Computed values

r2SCAN predicts that N on Si's site in diamond cubic Si [Fd-3m] (net spin 1 μB at charge 0 and 0 μB at charge -1) (remark: such values missed their lab check) has a spectral width of the emission at T = 0 K (h⁺ capture, initial q = -1) of 0.18 eV.
transition-state theory on ωB97M-V//r2SCAN+rVV10 gives the etch step CHF3(g) → CHF2 (on 1 O and 1 Ti) + F (on 1 Ti) (CHF3 breaking its C-F bond) on clean anatase TiO2(101) (1.16 nm² cell) (remark: not checked against measurements) a log10 of the gas-surface reaction rate per open site in s⁻¹ at 1 Torr and 25 °C, gas phase as the initial state of -19.7, a log10 of the gas-surface reaction rate per open site in s⁻¹ at 1 Torr and 250 °C, gas phase as the initial state of -10.6, a log10 of the gas-surface reaction rate per open site in s⁻¹ at 1 Torr and 600 °C, gas phase as the initial state of -5.5, a log10 k_ads→TS (s⁻¹) at 25 °C, adsorbed state as reactant of -16.8, a log10 k_ads→TS (s⁻¹) at 250 °C, adsorbed state as reactant of -4.4 and a log10 k_ads→TS (s⁻¹) at 600 °C, adsorbed state as reactant of 2.2.
HSE06 predicts that a P-on-N substitution in beta-Si3N4 (on the N site with 3 Si neighbours at a mean 1.74 Å, net spin 0 μB at charge 0 and 1 μB at charge -1) (remark: one charge is never the lowest (negative U)) has a generalized coordinate change ΔQ, charge states 0/-1 of 2.34 amu^½ Å and a maximum atomic displacement between charge states 0 and -1 of 0.26 Å.
ωB97X-D3(BJ) predicts that the gas-phase oxidative addition RhCl(PF3) + SiH2Cl2 → RhH(SiHCl2)Cl(PF3) has a transition-state entropy at 298 K and 1 bar (relative to the separated reactants, triplet path, step 2 of 2) of -159.4 J/(mol K) and a zero-point contribution to the transition-state enthalpy (relative to the separated reactants, triplet path, step 2 of 2) of -5.7 kJ/mol.